Computed values

At2 Pb3 Te2 (C2/m) by HSE06 → calculated direct gap Eg^dir 1.54 eV, calculated fundamental gap including spin–orbit effects 0.60 eV, calculated lowest direct energy gap with spin–orbit effects 0.66 eV
LaAc2P3 (lanthanum actinium phosphide) (Immm) by HSE06 → calculated direct gap Eg^dir 0.62 eV, calculated fundamental gap including spin–orbit effects 0.33 eV, calculated lowest direct energy gap with spin–orbit effects 0.41 eV
Cs3NbCl7 (P4/mbm) by HSE06 → calculated direct gap Eg^dir 1.58 eV
Br8 O1 Os2 (C2/m) by HSE06 → calculated direct gap Eg^dir 1.19 eV
C14H16AlNS2 (P-1) by HSE06 → calculated direct gap Eg^dir 3.45 eV, calculated fundamental gap including spin–orbit effects 3.45 eV
C22H14O3 (P-1) by HSE06 → calculated direct gap Eg^dir 3.77 eV, calculated fundamental gap including spin–orbit effects 3.74 eV
Ba5Nb2O10 (barium niobium oxide) (Cmc2_1) by HSE06 → calculated direct gap Eg^dir 4.22 eV, calculated fundamental gap including spin–orbit effects 4.16 eV
Nd1 O2 Pm1 Se1 (P3m1) by HSE06 (remark: 4f levels left out) → calculated direct gap Eg^dir 3.60 eV
As1 C1 Na3 Ni1 O7 (P2_1/m) by HSE06 → calculated direct gap Eg^dir 5.23 eV
Na2MgH4 (sodium magnesium hydride) (I4_1/acd) by HSE06 → calculated direct gap Eg^dir 4.66 eV, calculated fundamental gap including spin–orbit effects 4.53 eV
SrMg2Bi2 intermetallic (C2/m) by HSE06 → calculated direct gap Eg^dir 0.56 eV, calculated fundamental gap including spin–orbit effects 0.08 eV, calculated lowest direct energy gap with spin–orbit effects 0.19 eV
Rb3Mg2NpS6 (rubidium magnesium neptunium sulfide) (C2/m) by HSE06 → calculated direct gap Eg^dir 2.03 eV
Fr2Ga3 (I4/mmm) by r²SCAN → calculated direct gap Eg^dir 0.18 eV, calculated fundamental gap including spin–orbit effects 0.10 eV, calculated lowest direct energy gap with spin–orbit effects 0.18 eV
Gd1 N7 Ra1 Si4 (P6_3mc) by HSE06 → calculated direct gap Eg^dir 4.19 eV, calculated fundamental gap including spin–orbit effects 3.98 eV
CsK2CeI6 (cesium potassium cerium iodide) (R3) by r2SCAN+U → calculated direct gap Eg^dir 2.11 eV, calculated fundamental gap including spin–orbit effects 2.04 eV
Na2Mg2BiP (P4mm) by r²SCAN → calculated direct gap Eg^dir 0.94 eV, calculated fundamental gap including spin–orbit effects 0.52 eV
YAg2BiS4 (yttrium silver bismuth sulfide) (P2/m) by HSE06 → calculated direct gap Eg^dir 2.08 eV, calculated fundamental gap including spin–orbit effects 1.04 eV, calculated lowest direct energy gap with spin–orbit effects 1.80 eV
SrNdAgS3 (strontium neodymium silver sulfide) (C2/m) by HSE06 (remark: 4f levels left out) → calculated direct gap Eg^dir 1.76 eV
ordered TlBr0.4Cl0.6 (C2/m) by HSE06 → calculated direct gap Eg^dir 2.88 eV, calculated fundamental gap including spin–orbit effects 2.63 eV, calculated lowest direct energy gap with spin–orbit effects 2.66 eV
ordered W0.75Mo0.25Te0.5Se1.5 (P3m1) by r2SCAN+rVV10 → calculated direct gap Eg^dir 0.63 eV, calculated fundamental gap including spin–orbit effects 0.41 eV
K3Al2Bi3 intermetallic (Cmcm) by HSE06 → calculated direct gap Eg^dir 0.80 eV, calculated fundamental gap including spin–orbit effects 0.53 eV, calculated lowest direct energy gap with spin–orbit effects 0.77 eV
RbVO2(SO4)·3H2O (P2_1) by HSE06 → calculated direct gap Eg^dir 4.72 eV, calculated fundamental gap including spin–orbit effects 4.69 eV
Tl2YGaI6 (thallium yttrium gallium iodide) (R3) by r2SCAN+rVV10 → calculated direct gap Eg^dir 2.84 eV, calculated fundamental gap including spin–orbit effects 2.58 eV
C19H11BrN2O3 (P-1) by r2SCAN+rVV10 → calculated direct gap Eg^dir 2.31 eV
ordered Rb0.25Li0.75NO3 (R32) by HSE06 → calculated direct gap Eg^dir 4.74 eV, calculated fundamental gap including spin–orbit effects 4.74 eV
erythrosiderite (K2FeCl5·H2O) by r2SCAN+U → calculated direct gap Eg^dir 2.42 eV
vanadium oxydifluoride (P2) by HSE06 → calculated direct gap Eg^dir 3.78 eV
K4Mg3Cl10 (potassium magnesium chloride) (I4/mmm) by r2SCAN+rVV10 → calculated direct gap Eg^dir 5.93 eV
C15H24Cl2FeN24O8 (R3) by HSE06 → calculated direct gap Eg^dir 4.27 eV, calculated fundamental gap including spin–orbit effects 4.25 eV
tetragonal perovskite potassium manganese fluoride (I4/mcm) by HSE06 → calculated direct gap Eg^dir 5.32 eV
Sr3NpZr2N6 (strontium neptunium zirconium nitride) (C2/m) by HSE06 → calculated direct gap Eg^dir 0.96 eV
La2ZnPtO6 (lanthanum zinc platinum oxide) (R-3) by r²SCAN → calculated direct gap Eg^dir 2.20 eV, calculated fundamental gap including spin–orbit effects 2.19 eV